With PBEsol ΔSCF on r2SCAN+rVV10 geometries, we obtain for a surface Ni atom (bonded to H and 4 Si, and to Al of the adsorbate; 0.1 Å above the adsorbate-free surface's top heavy atom) beside reacted AlH3(NMe3) (split into C3H11AlN (on Ni and Si) and H (on Si)) on clean (010)-oriented NiSi surface (Pnma convention, b shorter than a and c) (coverage = 0.89/nm2) (remark: its lab check passed, but had no case like this; the thin slab distorts; the surface is metastable, as it has a lower form; its calibration, in a metal, may not carry over; other products may be lower) a BE(Ni 2p3/2) relative to the Fermi edge with single-line experimental calibration of 853.50 eV.

Calculations on a surface Ni atom (bonded to 6 Al and 3 Ni, and to 2 N of the adsorbate; 0.1 Å below the adsorbate-free surface's top heavy atom) beside intact adsorbed N2O on bare NiAl(110) (coverage 1.08 per nm²) with r2SCAN ΔSCF on r2SCAN+rVV10 geometries (remark: its lab check passed, but had no case like this; at best metastable, as a reacted form is lower) yield a BE(Ni 2p3/2) relative to the Fermi edge with single-line experimental calibration of 852.57 eV, a Ni 2p3/2 binding energy shift relative to the substrate peak of -0.30 eV, a ΔBE_initial(Ni 2p3/2) vs. substrate peak of -0.32 eV and a screening component of the substrate-referenced nickel 2p3/2 binding-energy shift of 0.02 eV.